First-principles data

A surface Mo atom (bonded to 10 Mo, and to 2 C and W of the adsorbate; level with the adsorbate-free surface's top heavy atom) beside the adsorbed product of the step W(CO)5* → W(CO)4* + CO* (earlier: W(CO)6 dissociates at its bond to CO) on bare Mo(110) surface (surface coverage 0.89 nm⁻²) was studied in RPBE ΔSCF on r2SCAN+rVV10 geometries (remark: its lab check passed, but had no case like this; the product may have lower forms), where its Mo 3d5/2 core-level binding energy relative to EF (calibrated against one experimental peak) equals 227.69 eV and its ΔBE(Mo 3d5/2) vs. the substrate peak equals -0.21 eV.